Al₄Ga₄Te₃Se₅ [P3m1], antimony on the tellurium site (site 1 of 3), substitution level 1/9 / r2SCAN+rVV10 (remark: doubtful: it includes the strain energy of another functional's geometry) / substitution energy E_sub 1.4 eV
chalcopyrite ZnSiP₂, palladium on the zinc site, substitution level 1/8 / hybrid DFT (HSE06) / theoretical maximum gap around the Fermi energy 1.250 eV / theoretical occupied-unoccupied gap 0.000 eV [experiment: undoped ZnSiP2 (chalcopyrite, I-42d): band gap 2.1 eV]
(001) VNiO₄ surface [C2/m], thickness t = 12.0 Å / DFT-PBEsol / net spin moment 0.1 μB per atom
GaAl₃N₃P [Pm] / DFT (r2SCAN) / E_f -1.0 eV/atom
TaLaSrBaO₆ [Cm] / DFT (r2SCAN) (remark: doubtful) / direction-averaged hole mass m_h (harmonic mean) 3.322 m0
La2W2O9 [P-1] / HSEsol / theoretical maximum gap around the Fermi energy 4.428 eV / theoretical occupied-unoccupied gap 4.428 eV
(110) GaNiFeMn surface [F-43m], thickness t = 8.0 Å / DFT-PBEsol (remark: doubtful) / theoretical energy band gap 0.0 eV
CaSrSe₂S₂ [Pnc2] / DFT (r2SCAN) / mass density 3.974 g cm⁻³ / mean nearest-neighbour distance 2.516 Å / cell length a 7.624 Å / lattice constant b 6.218 Å / lattice parameter c 6.165 Å / ⟨d_NN⟩ for Se 2.257 Å